Computed values

At the r2SCAN+rVV10//rev-vdW-DF2 level, PO/Mo₃Si(110) (Si-terminated) (remark: the same calculation in rev-vdW-DF2 missed its lab check) shows a formation energy (gas-phase references: H₂O, PH₃, H₂) of -1.08 eV. According to r2SCAN meta-GGA, 4H-SiC (P63mc) doped with germanium to 1.3×10²¹ cm⁻³ (2.78% of the silicon sites) (periodic array of neutral dopants, site beside 4 C (hexagonal), at the undoped r2SCAN lattice, site symmetry 3m, no spin-orbit coupling) (remark: the same calculation in HSE06 missed its lab check; another form is close in energy, and other methods may prefer it) has a calculated energy gap change due to doping, between the band edges of host character of 0.013 eV. At the rev-vdW-DF2//r2SCAN+rVV10 level, the reaction MoOCl4 → MoOCl3* + Cl* at a full inhibitor layer of butylphosphonic acid (bound by BuPO3H2 → PC4H10O3* + ½ H2; 5.9 per nm²), less one molecule per cell, on pristine Mo(110) (1.54 nm² cell) (remark: not checked against measurements; the inhibitors move aside, over an unknown barrier; the reference layer relaxed to a lower form; the top may be a constrained point on the way into the layer) shows a ΔE‡ relative to the separated reactants of -0.36 eV. At the r2SCAN + T-matrix and Boltzmann transport level, nickel at the carbon position in 3C-silicon carbide (charge +2, Ni relaxed off the site, like an interstitial beside a vacancy, no free-carrier scattering, 1e20 defects/cm³) (remark: this method missed its lab check on dopants that give free carriers; the defect's scattering is probably a little low; may not be converged in the phonon mesh) shows a reduction in lattice thermal conductivity at 300 K of 65 % and an extra thermal resistivity at T = 300 K of 3.7 m K/kW. According to HSE06 on r2SCAN geometries, an O atom (bonded to 3 In and 1 Zn at 1.95 to 2.32 Å) in melt-quenched amorphous InGaZnO₄ (quench rate 3 K/ps) (defect-free, quenched sample 2) (remark: such values missed their lab check; a learned potential made the glass) has a ¹⁷O quadrupole coupling constant (C_Q) of 1.33 MHz. At the harmonic transition-state theory on r2SCAN+rVV10//rev-vdW-DF2 level, CH₃C(C)(CH₃)NH₂(a) → CH₃C(C)(CH₂)NH₂(a) + H(a) on the Co(0001) facet (remark: the same calculation in rev-vdW-DF2 missed its lab check on barriers; the barrier may be too low, as DFT didn't follow the whole path) shows a log10(kf/s⁻¹) at 200 °C of 0.5, a log10(kf/s⁻¹) at 300 °C of 2.6, a log10(kf/s⁻¹) at 400 °C of 4.1 and a lg(k_rev/s⁻¹) at 300 °C, site-normalised, unit coverages of 4.5. At the scalar-relativistic Hartree-Fock level, a free pair of neutral vanadium and platinum atoms (lowest electronic state found, relative to the separate atoms) (remark: not checked against measurements) shows an interaction energy at a separation of 0.7 Å of 712.4 eV, an interaction energy at a separation of 0.8 Å of 408.4 eV and an interaction energy at a separation of 0.9 Å of 242.2 eV. At the r2SCAN+rVV10 with HSE06 band edges level, Pt on Mo's site in 2H-MoS2 (P63/mmc) (in the growth that favours it most, with chemical potentials relative to the elements of -1.33 eV for Pt and -2.97 eV for Mo) (remark: the defect may not keep this charge in a larger cell; not checked against measurements) shows a defect formation energy at the valence band maximum (q = +2) of 3.78 eV.